First-principles data

Crystal & Symmetry & Functional & Result \\
\hline
MgNiCo3O8 & R-3m & r2SCAN+U & Ni 3d orbital occupancy per atom 8.2; occupied Ni 3d band centre relative to the VBM -2.47 eV; Co 3d orbital occupancy per atom 6.9; occupied Co 3d band centre relative to the VBM -3.66 eV; O 2p orbital occupancy per atom 5.0; occupied O 2p band centre relative to the VBM -3.12 eV \\
RaGdFe2O5 & P4/mmm & HSE06 & max. abs. magnetic moment per Gd atom (within atomic spheres) 6.92 Bohr magnetons; max. abs. magnetic moment per Fe atom (within atomic spheres) 3.76 Bohr magnetons \\
Sc6IrSe2 & P-62m & r2SCAN & closest Sc–Ir contact distance 2.65 Å; closest Sc–Se contact distance 2.84 Å \\
KNaPdTe2 & Cmc2_1 & HSE06 & calculated Eg^dir 1.84 eV; calculated electronic band gap Eg with SOC included 1.23 eV; calculated minimum vertical band gap in the presence of SOC 1.73 eV \\
La3Al2RhO9 & P-3m1 & r2SCAN & cell volume per atom 11.3 Å^3/atom \\
CaAg4ZnGa2 & R-3m & r2SCAN & DOS(EF) 0.33 per eV per atom \\
CsIn4Cl5 & C2/m & r2SCAN+rVV10 & occupied Cl 3p band centre relative to the VBM -3.13 eV \\
C8H22Al2F2N2O8P2 & P-1 & r2SCAN+rVV10 & effective mass of electrons normal to the (100) plane 0.74 mₑ; electron effective mass along c 1.0 mₑ; conduction-band effective mass 10° off the ac-plane normal 2.1 mₑ \\